[r²SCAN] NaTa3O8 [Ibam]: formation energy = -3.02 eV/atom
[r²SCAN+rVV10] orthorhombic RbEr₂Cu₃Se₅ [Cmcm]: formation energy = -1.31 eV/atom
[r²SCAN] cubic Au₄Al [P2₁3], without spin polarization: formation energy = -0.21 eV/atom
[HSE06] hexagonal Al₄GeC₄ [P6₃mc]: formation energy = -0.02 eV/atom